Formula, Space group, Theory, Result
TlMn(BO₃)₂, "P1̄, No. 2", HSE06, theoretical direct band gap 3.19 eV; theoretical band gap with SOC 3.03 eV
Tl2Ta2(HP5O16)(PO4)2, P21/m, r²SCAN, incompressibility 33 GPa
Ga₂Sn₂S₅, "Pna2₁, No. 33", r²SCAN, effective mass of electrons 0.59 mₑ
Sr₂Pd₃Al₄Si, "P4̄m2, No. 115", r²SCAN, theoretical band gap E_g 0.00 eV